Computed values

(010)-oriented W3Re surface in Immm, No. 71, 8.9 Å slab by LDA => electronic DOS in a window of about ±0.2 eV centered on the Fermi energy 0.988 states/eV per atom